- TiS3 (space group P21/m): vdW-DF-cx exfoliation energy normalised by in-plane area 24.1 meV Å⁻², ionisation energy of a free-standing layer 5.47 eV, net magnetic moment per unit area of a freestanding monolayer 0 μB per nm², calculated ΔE (lowest direct gap − fundamental gap, free-standing 1L) 0.00 eV, calculated bandgap difference ΔE<sub>g</sub> (isolated layer minus bulk crystal) 0.03 eV
- beta-ZrNBr: r2SCAN+D3 exfoliation energy normalised by in-plane area 18.0 meV Å⁻²